{"compound": "CuCrZrS4", "space_group": "Imma, #74", "method": "r2SCAN + SOC", "μ_orb of Cr (spins ∥ b) [μB]": -0.016, "m_orb(Cr) for M ∥ c [μB]": -0.018}
{"compound": "ScHfFeCu", "space_group": "P4mm, #99", "method": "r2SCAN + SOC", "m_orb(Sc) for M ∥ c [μB]": -0.005, "m_orb(Hf) for M ∥ c [μB]": -0.030, "orbital contribution to the Hf magnetic moment with spins oriented along the a axis [μB]": -0.021, "orbital contribution to the Fe magnetic moment with spins oriented along the a axis [μB]": 0.028}
{"compound": "Mo2FeNi6", "space_group": "C2/m", "method": "r2SCAN + SOC", "μ_orb of Mo (spins ∥ b) [μB]": 0.006, "μ_orb of Fe (spins ∥ b) [μB]": 0.046, "orbital magnetic moment of molybdenum with spins along [−0.11 0 1] [μB]": 0.003, "orbital magnetic moment of iron with spins along [−0.11 0 1] [μB]": 0.045}
{"compound": "Y2Ru3Al", "space_group": "R-3m", "method": "r2SCAN + SOC", "m_orb(Ru) for M ∥ c [μB]": 0.051, "m_orb(Al) for M ∥ c [μB]": 0.001, "orbital contribution to the Y magnetic moment with spins oriented along the a axis [μB]": -0.008, "orbital contribution to the Ru magnetic moment with spins oriented along the a axis [μB]": 0.051, "orbital contribution to the Al magnetic moment with spins oriented along the a axis [μB]": -0.004}
{"compound": "GdCuW2O8", "space_group": "P-1, #2", "method": "r2SCAN + SOC", "orbital magnetic moment of gadolinium with spins along [1 −0.58 0.44] [μB]": 0.016, "orbital magnetic moment of gadolinium with spins along [1 0.70 −0.79] [μB]": 0.014}
{"compound": "MnCl4 (manganese tetrachloride)", "space_group": "P2/c, #13", "method": "r2SCAN + SOC", "μ_orb of Mn (spins ∥ [2 0 −3]) [μB]": 0.007, "μ_orb of Mn (spins ∥ b) [μB]": 0.001}
{"compound": "Co2NiRh", "space_group": "Pmma, #51", "method": "r2SCAN + SOC", "μ_orb of Rh (spins ∥ b) [μB]": 0.073, "orbital contribution to the Rh magnetic moment with spins oriented along the a axis [μB]": 0.072}
{"compound": "VNi5Pt6", "space_group": "Cmmm, #65", "method": "r2SCAN + SOC", "orbital contribution to the V magnetic moment with spins oriented along the a axis [μB]": -0.002}
{"compound": "Zr2MoCo", "space_group": "P4/mmm, #123", "method": "r2SCAN + SOC", "m_orb(Zr) for M ∥ c [μB]": -0.007, "orbital contribution to the Zr magnetic moment with spins oriented along the a axis [μB]": -0.009}
{"compound": "Ni5Pt2Sb", "space_group": "Fmmm", "method": "r2SCAN + SOC", "m_orb(Pt) for M ∥ c [μB]": 0.067}
{"compound": "KNaFeO3", "space_group": "C2/c, #15", "method": "r2SCAN + SOC", "orbital magnetic moment of iron with spins along [1 0 0.96] [μB]": 0.001, "μ_orb of Fe (spins ∥ b) [μB]": 0.008}
{"compound": "LaCoZn2", "space_group": "Cmcm, #63", "method": "r2SCAN + SOC", "μ_orb of La (spins ∥ b) [μB]": 0.001, "μ_orb of Co (spins ∥ b) [μB]": 0.069}
{"compound": "Ni3Ir", "space_group": "Cmmm, #65", "method": "r2SCAN + SOC", "μ_orb of Ir (spins ∥ b) [μB]": 0.060, "orbital contribution to the Ir magnetic moment with spins oriented along the a axis [μB]": 0.053}
{"compound": "LaMnIrSi2", "space_group": "I-4m2, #119", "method": "r2SCAN + SOC", "μ_orb of Mn (spins ∥ b) [μB]": 0.052, "μ_orb of Ir (spins ∥ b) [μB]": 0.008, "orbital magnetic moment of manganese with spins along [1 0 −0.01] [μB]": 0.059, "orbital magnetic moment of iridium with spins along [1 0 −0.01] [μB]": 0.007}
{"compound": "CoRh6Zn", "space_group": "C2/m, #12", "method": "r2SCAN + SOC", "orbital magnetic moment of cobalt with spins along [1 0 0.80] [μB]": 0.086}
{"compound": "ScTaFeRu", "space_group": "P4mm, #99", "method": "r2SCAN + SOC", "μ_orb of Fe (spins ∥ [110]) [μB]": 0.014, "μ_orb of Ru (spins ∥ [110]) [μB]": -0.001}
{"compound": "Ca2Ta2VO8", "space_group": "C2/c", "method": "r2SCAN + SOC", "orbital magnetic moment of vanadium with spins along [−0.38 0 1] [μB]": -0.048}
{"compound": "Li2SrMnBr6", "space_group": "R3", "method": "r2SCAN + SOC", "m_orb(Mn) for M ∥ c [μB]": 0.012, "orbital contribution to the Mn magnetic moment with spins oriented along the a axis [μB]": 0.012}
{"compound": "YFeSi", "space_group": "P-62m, #189", "method": "r2SCAN + SOC", "μ_orb of Fe (spins ∥ [120]) [μB]": 0.061, "m_orb(Fe) for M ∥ c [μB]": 0.055}
{"compound": "TlCaMnCl5", "space_group": "C2/c", "method": "r2SCAN + SOC", "orbital magnetic moment of manganese with spins along [1 0 −0.06] [μB]": 0.005, "μ_orb of Mn (spins ∥ b) [μB]": 0.005}
{"compound": "CrZn7", "space_group": "Fm-3m", "method": "r2SCAN + SOC", "m_orb(Cr) for M ∥ c [μB]": -0.018, "orbital contribution to the Cr magnetic moment with spins oriented along the a axis [μB]": -0.016}
{"compound": "Fe2CoPt", "space_group": "I4/mmm, #139", "method": "r2SCAN + SOC", "m_orb(Fe) for M ∥ c [μB]": 0.067, "m_orb(Co) for M ∥ c [μB]": 0.061, "orbital contribution to the Fe magnetic moment with spins oriented along the a axis [μB]": 0.070, "orbital contribution to the Co magnetic moment with spins oriented along the a axis [μB]": 0.058, "orbital contribution to the Pt magnetic moment with spins oriented along the a axis [μB]": 0.106}
{"compound": "Ni6RhZn2", "space_group": "C2/m, #12", "method": "r2SCAN + SOC", "μ_orb of Rh (spins ∥ [304]) [μB]": 0.048, "μ_orb of Rh (spins ∥ b) [μB]": 0.041}
{"compound": "SrBiMnFeO6", "space_group": "R3, #146", "method": "r2SCAN + SOC", "m_orb(Mn) for M ∥ c [μB]": -0.014, "m_orb(Fe) for M ∥ c [μB]": 0.014, "orbital contribution to the Mn magnetic moment with spins oriented along the a axis [μB]": -0.016, "orbital contribution to the Fe magnetic moment with spins oriented along the a axis [μB]": 0.016}
{"compound": "CaMn2Ge2", "space_group": "I4/mmm, #139", "method": "r2SCAN + SOC", "m_orb(Mn) for M ∥ c [μB]": 0.014, "orbital contribution to the Mn magnetic moment with spins oriented along the a axis [μB]": 0.013}
{"compound": "Cr4ZnC2As", "space_group": "P-6m2", "method": "r2SCAN + SOC", "m_orb(As) for M ∥ c [μB]": 0.005}
{"compound": "CrNb3Se6", "space_group": "P6322", "method": "r2SCAN + SOC", "m_orb(Se) for M ∥ c [μB]": 0.001, "μ_orb of Cr (spins ∥ [120]) [μB]": 0.019, "μ_orb of Se (spins ∥ [120]) [μB]": 0.003}
{"compound": "ZrCo2Ni", "space_group": "Cmcm, #63", "method": "r2SCAN + SOC", "m_orb(Zr) for M ∥ c [μB]": 0.003}
{"compound": "NaCoVSe3", "space_group": "P21/m, #11", "method": "r2SCAN + SOC", "orbital magnetic moment of cobalt with spins along [1 0 −0.57] [μB]": 0.112, "orbital magnetic moment of vanadium with spins along [1 0 −0.57] [μB]": -0.011}
{"compound": "Zr6FeGa2", "space_group": "P-62m", "method": "r2SCAN + SOC", "μ_orb of Fe (spins ∥ [120]) [μB]": 0.031, "m_orb(Fe) for M ∥ c [μB]": 0.034}
{"compound": "Sc4HfCo5", "space_group": "P4/mmm", "method": "r2SCAN + SOC", "m_orb(Hf) for M ∥ c [μB]": -0.032, "orbital contribution to the Hf magnetic moment with spins oriented along the a axis [μB]": -0.022}
{"compound": "Mn3Rh3Pt2", "space_group": "Cmmm, #65", "method": "r2SCAN + SOC", "orbital magnetic moment of platinum with spins along [0.92 1 0] [μB]": -0.008, "m_orb(Pt) for M ∥ c [μB]": 0.015}